| Formula | Space group | lab value | Functional | Result |
|---|---|---|---|---|
| KCeVWO$_{6}$ | #8 | - | r2SCAN+U shifted to the HSE06 gap | n (E ∥ c, λ = 589 nm) 2.44; index of refraction along b at a wavelength of 589 nm 2.81; refractive index along a* (λ = 589 nm) 4.24 |
| 2H-MoSe2 | P63/mmc | refractive index 4.22 (2H, single crystal, in the basal plane, 77 K, long-wavelength limit, n-type), refractive index 4.83 (2H, at 750 nm, Kramers-Kronig reflectivity) | r2SCAN+rVV10 shifted to the HSE06 gap | n(E ⊥ c) at 589 nm 4.79; n (E ∥ c, λ = 589 nm) 3.43 |